formula  symmetry  case  theory  electronic density of states near the Fermi level (within about 0.4 eV) [states/eV per atom]
Zr2Nb2CN  P4mm  neutral C-on-N antisite, 24-atom cell  r2SCAN+SOC  0.637
Pd2B  #58  zinc replacing palladium, 1 out of 16  OFR2  0.249